First-principles data

r2SCAN run on BaScIrO6(11-20) slab (P312, trigonal), slab thickness = 5.3 Å finished: average nearest-neighbor distance = 1.888 Å, geometric slab thickness excluding atomic radii = 6.175 Å, min. internuclear distance = 1.679 Å
PBEsol run on Co2NiAl (P4/mmm), neutral Ni vacancy, 32-atom cell finished: average DOS within approximately ±0.4 eV of the Fermi level = 1.183 states/eV per atom, spin polarization near the Fermi level = -62.34 %, net μ_spin per cell = 22.26 μ_B, largest atomic spin magnetic moment = 1.352 μ_B
r2SCAN+SOC run on Ca2Cu4Ga3Si (P-4m2) finished: formation enthalpy = -0.3 eV atom⁻¹
PBEsol run on Ca5As4P4(010) slab (C2/m, monoclinic), slab thickness = 12.1 Å finished: VBM depth below vacuum = 3.7 eV
PET-OMat-S (machine-learned potential) run on BaCaSb (P4/nmm, tetragonal), V_Sb^{×}, 24-atom supercell, elemental reference states finished: E_form = 3.3 eV
r2SCAN+SOC run on Y6Ge2Se3S (P-1, triclinic), V_Y^{×} (next to 1 Ge, 2 S and 3 Se), supercell of 36 atoms finished: average DOS within approximately ±0.4 eV of the Fermi level = 0.218 states/eV per atom
r2SCAN run on MgScGa (F-43m), (110) surface, 9.0 Å film finished: calculated lowest direct band-gap energy E_dir = 0.305 eV
TPSS run on MoGe5N8 (Pmna, orthorhombic), pair in the far arrangement (remark: doubtful: the moment doesn't fit the electron count, so bands are partly filled on this k-mesh) finished: net μ_spin per cell = 3.63 μ_B, largest atomic spin magnetic moment = 1.466 μ_B
r2SCAN run on PtBiSb (P2_13, cubic), Bi_Pt^{×}, supercell of 24 atoms finished: mean outward NN displacement Δr around the defect = 0.235 Å, largest displacement of a host atom = 0.260 Å
SOGGA run on rock-salt indium monotelluride, Si_In, sublattice concentration 1/16 finished: substitutional energy = 1.0 eV
HSEsol run on rubidium nickel tribromide (RbNiBr3) (P6_3/mmc, hexagonal), (11-20) surface plane, slab thickness = 7.2 Å (remark: not the ground state) finished: largest atomic spin magnetic moment = 1.631 μ_B
r2SCAN+rVV10 run on LaFeSi2 (Cmcm), (100) surface, 10.3 Å film finished: average DOS within approximately ±0.2 eV of the Fermi level = 0.463 states/eV per atom, spin polarization near the Fermi level = -6.79 %, largest atomic spin magnetic moment = 2.630 μ_B
LDA run on Ge3BiGaTe6 (Cm, monoclinic), V_Te^{×} (site 2 of 6), supercell of 33 atoms finished: average DOS within approximately ±0.4 eV of the Fermi level = 0.338 states/eV per atom
HSE06 run on In2PSb (Amm2) (remark: doubtful: it includes the strain energy of another functional's geometry) finished: formation enthalpy = 0.0 eV atom⁻¹
HSE06 run on Cu4TeSe5 (Pmmn, orthorhombic), V_Te^{×}, 40-atom supercell, elemental reference states (remark: doubtful: it includes the strain energy of another functional's geometry) finished: E_form = 0.2 eV
HSE06 run on SmRu2Ge2 (I4/mmm, tetragonal) finished: magnetic moment per atom = 1.1 Bohr magnetons per atom
PBEsol+DMFT run on NbW (P4/nmm), (001) surface, 6.5 Å film finished: calculated electronic band gap = 0.0 eV
r2SCAN run on Cu2HfAs2 (P-3m1), neutral He interstitial, 30-atom cell finished: average DOS within approximately ±0.4 eV of the Fermi level = 0.157 states/eV per atom
r2SCAN run on CaMg5Ag2(100) slab (Immm, orthorhombic), slab thickness = 5.4 Å finished: work function Φ = 3.5 eV
EV93 run on WCoNi2Si5 (P3m1, trigonal) finished: average DOS within approximately ±0.2 eV of the Fermi level = 0.274 states/eV per atom
TM run on Rb2CrH5 (P4/mmm, tetragonal) (remark: not the ground state) finished: largest atomic spin magnetic moment = 2.895 μ_B
r2SCAN run on Ag3AuS2 (C2/c, monoclinic), Au_Ag^{×} (6-fold site), supercell of 24 atoms finished: largest displacement of a host atom = 0.234 Å
SevenNet-0 (machine-learned potential) run on LiCrSe2(10-10) slab (P-3m1, trigonal), slab thickness = 9.5 Å finished: surface energy per unit area = 0.5 J m-2
LDA run on TiFeCoGa(110) slab (F-43m, cubic), slab thickness = 8.1 Å (remark: doubtful) finished: work function Φ = 4.8 eV